First-principles data

rev-vdW-DF2 gives Sr3ZrHfTiO9 (Amm2) a volume per atom of 13.5 Å³/atom.